Within rev-vdW-DF2 on r2SCAN+rVV10 geometries, one He atom in amorphous GeSe2 (at one cell's bottleneck, centred 2.58 Å from the nearest atom of the undisturbed glass, closest contact He to Se 2.72 Å) (remark: not checked against measurements; a learned potential made the glass) is found to have a barrier to permeation (highest point of the easiest path through the glass, relative to the free gas) of 0.31 eV and a barrier to diffusion (highest point of the easiest path through the glass, relative to the lowest site) of 0.36 eV.
Within PBE0-D3(BJ) on r2SCAN+rVV10 geometries, one Ne atom in a-Sc2O3 (remark: not checked against measurements; a learned potential made the glass; in some cells one of the path's saddles is unconfirmed, so the barrier may be too low, or a lower path may be missing, or the gas only turns or shifts at the saddle) is found to have a barrier to permeation (highest point of the easiest path through the glass, relative to the free gas, median over 5 cells) of 2.70 eV and a barrier to diffusion (highest point of the easiest path through the glass, relative to the lowest site, median over 5 cells) of 1.84 eV.
One triplet O2 molecule in a-GeS2 (at one cell's bottleneck, in a ring of 9 Ge and 9 S atoms, centred 2.48 Å from the nearest atom of the undisturbed glass, closest contact O to S 3.00 Å) was studied in PBE0-D3(BJ) on r2SCAN+rVV10 geometries (remark: not checked against measurements; a learned potential made the glass; the search can miss sites where the gas takes an electron or reacts; the top is approximate, as no saddle converged), where its barrier to permeation (highest point of the easiest path through the glass, relative to the free gas) equals 0.20 eV and its barrier to diffusion (highest point of the easiest path through the glass, relative to the lowest site) equals 0.41 eV.
Within rev-vdW-DF2 on r2SCAN+rVV10 geometries, one H2 molecule in a-Y2O3 (remark: not checked against measurements; a learned potential made the glass; for the intact gas, which may also react with the glass; in some cells counted from a lower form of the glass, or a lower path may be missing) is found to have a barrier to permeation (highest point of the easiest path through the glass, relative to the free gas, median over 5 cells) of 1.59 eV and a barrier to diffusion (highest point of the easiest path through the glass, relative to the lowest site, median over 5 cells) of 1.45 eV.
One Ar atom in phosphosilicate glass with one P to eight Si (modelled as Si32P4O74) (at one cell's bottleneck, in a ring of 9 Si, 1 P and 10 O atoms, centred 1.56 Å from the nearest atom of the undisturbed glass, closest contact Ar to O 2.63 Å) was studied in PBE0-D3(BJ) on r2SCAN+rVV10 geometries (remark: not checked against measurements; the glass is a bond-switching model), where its barrier to permeation (highest point of the easiest path through the glass, relative to the free gas) equals 1.56 eV and its barrier to diffusion (highest point of the easiest path through the glass, relative to the lowest site) equals 1.81 eV.
One triplet O2 molecule in Si44O66 model of amorphous SiOₓ with x = 1.5 (at one cell's bottleneck, in a ring of 6 Si and 6 O atoms, centred 1.99 Å from the nearest atom of the undisturbed glass, closest contact O to O 2.37 Å) was studied in PBE0-D3(BJ) on r2SCAN+rVV10 geometries (remark: not checked against measurements; the glass is a bond-switching model; the search can miss sites where the gas takes an electron or reacts), where its barrier to permeation (highest point of the easiest path through the glass, relative to the free gas) equals 1.33 eV and its barrier to diffusion (highest point of the easiest path through the glass, relative to the lowest site) equals 1.50 eV.
Within r2SCAN on r2SCAN+rVV10 geometries, one Ar atom in a-HfAl2O5 (at the migration bottleneck of one glass model, centred 1.09 Å from the nearest atom before gas insertion, tightest contact 2.43 Å from guest Ar to host O) (remark: not checked against measurements; a learned potential made the glass; bonds of the glass change; one of the path's saddles is unconfirmed, so the barrier may be too low) is found to have a barrier to permeation (highest point of the easiest path through the glass, relative to the free gas) of 5.85 eV and a barrier to diffusion (highest point of the easiest path through the glass, relative to the lowest site) of 3.69 eV.
One NO molecule in OSG (SiCOH) with one methyl group per Si atom (modeled as Si22C22O33H66) (at the migration bottleneck of one glass model, centred 1.91 Å from the nearest atom before gas insertion, tightest contact 2.50 Å from guest O to host H) was studied in rev-vdW-DF2 on r2SCAN+rVV10 geometries (remark: not checked against measurements; the glass is a bond-switching model; the search can miss sites where the gas takes an electron or reacts; the top is approximate, as no saddle converged), where its barrier to permeation (highest point of the easiest path through the glass, relative to the free gas) equals 0.06 eV and its barrier to diffusion (highest point of the easiest path through the glass, relative to the lowest site) equals 0.29 eV.
Within rev-vdW-DF2 on r2SCAN+rVV10 geometries, one He atom in a-Na2Si2O5 (at one cell's bottleneck, in a ring of 1 Na, 5 Si and 6 O atoms, centred 1.51 Å from the nearest atom of the undisturbed glass, closest contact He to Na 2.01 Å) (remark: not checked against measurements; a learned potential made the glass; the top is approximate, as no saddle converged) is found to have a barrier to permeation (highest point of the easiest path through the glass, relative to the free gas) of 0.74 eV and a barrier to diffusion (highest point of the easiest path through the glass, relative to the lowest site) of 0.69 eV.
One NO molecule in amorphous SiOCN network in which 11% of the atoms are hydrogen (simulation cell Si40O40N18C10H14) (at one cell's bottleneck, in a ring of 8 Si, 2 C, 1 N and 5 O atoms, centred 1.96 Å from the nearest atom of the undisturbed glass, closest contact N to H 2.33 Å) was studied in PBE0-D3(BJ) on r2SCAN+rVV10 geometries (remark: not checked against measurements; the glass is a bond-switching model; the search can miss sites where the gas takes an electron or reacts), where its barrier to permeation (highest point of the easiest path through the glass, relative to the free gas) equals 0.82 eV and its barrier to diffusion (highest point of the easiest path through the glass, relative to the lowest site) equals 1.16 eV.
One N2 molecule in a-TiSi2O6 (at one cell's bottleneck, in a ring of 2 Ti, 4 Si and 6 O atoms, centred 1.89 Å from the nearest atom of the undisturbed glass, closest contact N to O 2.52 Å) was studied in PBE0-D3(BJ) on r2SCAN+rVV10 geometries (remark: not checked against measurements; a learned potential made the glass), where its barrier to permeation (highest point of the easiest path through the glass, relative to the free gas) equals 1.14 eV and its barrier to diffusion (highest point of the easiest path through the glass, relative to the lowest site) equals 1.42 eV.
One Kr atom in a-Nb2O5 (at one cell's bottleneck, in a ring of 7 Nb and 7 O atoms, centred 1.97 Å from the nearest atom of the undisturbed glass, closest contact Kr to O 2.72 Å) was studied in PBE0-D3(BJ) on r2SCAN+rVV10 geometries (remark: not checked against measurements; a learned potential made the glass; bonds of the glass change), where its barrier to permeation (highest point of the easiest path through the glass, relative to the free gas) equals 3.15 eV and its barrier to diffusion (highest point of the easiest path through the glass, relative to the lowest site) equals 2.56 eV.